DFT results

Task: estimate the harmonic transition-state theory on rev-vdW-DF2 result for the conversion of cyclo[CH(SiH)CHCHCHCH]* to cyclo[CH(Si)CHCHCHCH]* + H* over Si-terminated t-MoSi2(112) (t = tetragonal) (remark: this method missed its lab check on barriers; the surface itself rearranges; the barrier may be too low, as DFT didn't follow the whole path).
Answer: log₁₀ of the forward rate constant kf (s⁻¹) at 200 °C 5.8, log₁₀ of the forward rate constant kf (s⁻¹) at 300 °C 7.3, log₁₀ of the forward rate constant kf (s⁻¹) at 400 °C 8.3 and log10 of the site-normalized backward rate constant in s⁻¹ at unit coverages, 300 °C 5.3